Calculated properties

| Compound | Case | Functional | Substitution energy [eV] |
|---|---|---|---|
| C15 TaV2 | Ta-site Na, 1 in 8 | N12 | 4.87 |